Calculated properties

We ran PBE on Ti2Fe5 intermetallic (space group P6/mmm) and found that its net magnetic moment is 1.08 μB/atom.
We ran r2SCAN+U on Li2MnSiO4 (lithium manganese orthosilicate) (space group P2_1) and found that its density is 3.13 g/cm³ and its energy above competing phases is 23 meV/atom.
We ran r²SCAN on La4N2Se3 (space group C2/c) and found that its density is 5.92 g/cm³, its energy above competing phases is -70 meV/atom and its cohesive energy is 5.79 eV/atom.
When RhPd6Pt intermetallic (space group Fm-3m) is calculated with PBE, the net magnetic moment is 0.00 μB/atom.
We ran r²SCAN on K2FeH7 (potassium iron hydride) (space group Imm2) (remark: the magnetic order is undecided) and found that its largest atomic moment is 0.83 μB, its magnetisation is 0.00 T and its lead of parallel spins over the best other order is 0.0 meV per magnetic atom.
We ran r²SCAN on BaMn2Te3 (barium manganese telluride) (space group Cmcm) and found that its net magnetic moment is 0.00 μB/atom.
We ran r2SCAN+rVV10 on Cu3MnSeS3 (space group R3m) and found that its calculated least direct gap is 0.14 eV.
When ZnAl2S4 (space group P-42c) is calculated with r²SCAN, the density is 2.74 g/cm³, the energy above competing phases is 260 meV/atom and the cohesive energy is 3.87 eV/atom. As measured, ZnAl2S4 (wurtzite, P63mc) has a density of 2.63 g/cm³ (prepared at 1100 C, pycnometry).
When NaLiAl2Te4 (sodium lithium aluminum telluride) (space group Pc) is calculated with HSE06, the calculated least direct gap is 3.30 eV, the calculated band gap with spin-orbit coupling is 2.96 eV, the density is 3.80 g/cm³ and the energy above competing phases is 14 meV/atom.
When CuFeOF3 (space group P2_1) is calculated with r2SCAN+rVV10, the energy above competing phases is 31 meV/atom.
When Hg2CdSe2Cl2 (space group I212121) is calculated with PBE, the volume is 30.3 Å³/atom.
We ran r²SCAN on NaAg(NO2)2 (space group Cm) and found that its calculated least direct gap is 2.07 eV.
We ran HSE06 on Li3MgTaO5 (lithium magnesium tantalum oxide) (space group P-1) and found that its calculated band gap is 6.13 eV.
When MgV8O9 (magnesium vanadium oxide) (space group C2/m) is calculated with r²SCAN, the formation energy is -2.29 eV/atom.
When Sc3PbB (scandium lead boride) (space group Pm-3m) is calculated with r²SCAN, the density is 5.75 g/cm³, the energy above competing phases is -39 meV/atom, the cohesive energy is 4.85 eV/atom and the states at Fermi level is 0.22 per eV per atom.
When shandite-type Rh3Tl2S2 is calculated with r2SCAN+rVV10, the net magnetic moment is 0.00 μB/atom.
We ran HSE06 on CdNi4Mn7F24 (cadmium nickel manganese fluoride) (space group P312) and found that its formation energy is -2.69 eV/atom.
We ran r2SCAN+rVV10 on Cs3SbBr6 (space group Fm-3m) and found that its formation energy is -1.46 eV/atom.
When TlCrF4 (thallium chromium fluoride) (space group C2/c) is calculated with a study of an altermagnet's splitting in HSE06 (with r2SCAN+U's k-mesh correction), the mean altermagnetic splitting in HSE06 is 0.049 eV.
When ZrSiO4 (zirconium orthosilicate) (space group I4_1/amd) is calculated with r²SCAN, the electronic permittivity by r2SCAN is 3.87. In the lab, it shows an electronic permittivity of 3.84 (zircon, above 10^12 Hz).
When Cs2UO4 (cesium monouranate) (space group I4/mmm) is calculated with DD-r2SCANH with spin-orbit coupling, the excess of the least direct gap over the band gap by DD-r2SCANH is 0.43 eV.
We ran r²SCAN on Ac6CoIn2 intermetallic (space group Immm) and found that its calculated band gap is 0.00 eV.
We ran r²SCAN on MnZnGe2As4 (space group Pmc2_1) and found that its volume is 22.9 Å³/atom.
We ran PBE on Ba2LuBiO6 (barium lutetium bismuth oxide) (space group I4/m) and found that its density is 7.87 g/cm³, its energy above competing phases is -79 meV/atom and its cohesive energy is 5.33 eV/atom.